r²SCAN+rVV10 gives initially bare Si(111), with adatoms and rest atoms (2×2), after adsorbing 15.6 H per nm² (1.53 nm² cell) (remark: a rebuilt layer, which a real surface needn't reach; from a provisional projection) a bond-averaged H-Si ICOHP for added H atoms with Si coordination number 1 of -6.04 eV and an average H–Si ICOBI of added H atoms coordinated to 1 Si of 0.95.